{"compound": "AlGaK4Li2P4", "space_group": "No. 23", "system": "at 4 GPa", "method": "HSE", "maximum first-shell bond length around gallium [angstrom]": 2.403, "volume change [%]": -9.645}
{"compound": "Co3Ga2Ni3", "space_group": "No. 47", "system": "+2.4% biaxial strain in the (001) plane", "method": "GGA-PBEsol", "maximum first-shell bond length around gallium [angstrom]": 2.562, "strain along the (001) plane normal [%]": -3.197}
{"compound": "Cu4GaInZr10", "space_group": "No. 65", "method": "r²SCAN", "maximum first-shell bond length around gallium [angstrom]": 3.113}
{"compound": "Ga2GeO5", "space_group": "Pnnm", "method": "r²SCAN", "maximum first-shell bond length around gallium [angstrom]": 2.131}
{"compound": "beta-Ga2Se3", "space_group": "Cc", "system": "+1% uniaxial strain along [010]", "method": "HSE", "maximum first-shell bond length around gallium [angstrom]": 2.473, "average lateral strain [%]": -0.189}
{"compound": "Y4Pt3Ga", "space_group": "Pmm2", "method": "r²SCAN", "maximum first-shell bond length around gallium [angstrom]": 3.109}
{"compound": "In5GaP4Sb2", "space_group": "Cm", "system": "-1.6% biaxial strain in the (001) plane", "method": "r²SCAN", "maximum first-shell bond length around gallium [angstrom]": 2.621, "strain along the (001) plane normal [%]": 1.330}
{"compound": "As4B3Bi2Ga3", "space_group": "No. 156", "system": "+3% uniaxial strain along [11-20]", "method": "r²SCAN", "remark": "doubtful: the result may have an error that comes from the set-up or the analysis", "maximum first-shell bond length around gallium [angstrom]": 2.455}
{"compound": "AlAs4GaInSc", "space_group": "No. 6", "system": "at 2 GPa", "method": "r²SCAN", "maximum first-shell bond length around gallium [angstrom]": 2.465, "volume change [%]": -2.858}
{"compound": "Cu12Ga3Ge", "space_group": "No. 42", "system": "+1% biaxial strain in the (100) plane", "method": "r²SCAN", "maximum first-shell bond length around gallium [angstrom]": 2.657, "strain along the (100) plane normal [%]": -0.697}
{"compound": "Ga3Al3N5P", "space_group": "Pmm2", "system": "-1.5% uniaxial strain along [010]", "method": "r²SCAN", "maximum first-shell bond length around gallium [angstrom]": 1.980, "average lateral strain [%]": 0.428}
{"compound": "Al2Ga3Zr3", "space_group": "No. 47", "system": "+1.5% biaxial strain in the (100) plane", "method": "r²SCAN", "maximum first-shell bond length around gallium [angstrom]": 3.222, "strain along the (100) plane normal [%]": -1.213}
{"compound": "AlGa4Sb5", "space_group": "No. 8", "system": "+0.8% biaxial strain in the (11-20) plane", "method": "r²SCAN", "maximum first-shell bond length around gallium [angstrom]": 2.677, "strain along the (11-20) plane normal [%]": -0.428}
{"compound": "AlAs3Ga4P2", "space_group": "No. 44", "system": "-2.4% biaxial strain in the (010) plane", "method": "r²SCAN", "maximum first-shell bond length around gallium [angstrom]": 2.425, "strain along the (010) plane normal [%]": 1.422}
{"compound": "Ni3HgAlGa", "space_group": "Pmmm", "system": "+0.5% biaxial strain in the (001) plane", "method": "r²SCAN", "maximum first-shell bond length around gallium [angstrom]": 2.513, "strain along the (001) plane normal [%]": -0.616}
{"compound": "silver gallium telluride", "space_group": "No. 38", "system": "-2.4% uniaxial strain along [010]", "method": "r²SCAN", "maximum first-shell bond length around gallium [angstrom]": 2.887, "average lateral strain [%]": 0.860}